Simulation summary

Crystal & Case & Theory & Remark & ε(+2/+1) − E$_{VBM}$, 4H-SiC [eV] & Energy of the 4H-SiC CBM above the +2/+1 transition level [eV] & +2/+1 CTL referenced to the VBM of amorphous SiO$_{2}$ [eV] & Energy from the +2/+1 transition level up to the amorphous SiO$_{2}$ CBM [eV] \\
\hline
C on Si's site near the interface of nitrided SiO2 on the polar faces of 4H-SiC & 0.9 Å into the amorphous SiO2 from interface 2, the C face, (000-1), of 4H-SiC against nitrided SiO2, at a site bonded to 1 C + 3 O & DFT-HSE06 & one site in one model; a metastable level; includes a wider rearrangement of the stack; not converged with the cell's size; its depth differs with its charge; this method missed its lab check & 0.14 & 2.99 & 2.42 & 5.05 \\